diamond cubic silicon, indium substitutional, in the q = -1 charge state
functional: r²SCAN + T-matrix
remark: not checked against measurements
f$_{res}$,min from the phonon scattering phase shifts, sharp or broad resonance: 2.5 THz

3C-SiC (F-43m), Rh on C's site, charge +1
functional: HSE06 (partly with r²SCAN force constants) + T-matrix
remark: not checked against measurements; the defect's scattering is probably a little low; a charged defect's resonance can depend on the cell's size; from a small supercell, whose images affect the defect strongly
f$_{res}$,min from the phonon scattering phase shifts, sharp or broad resonance: 2.8 THz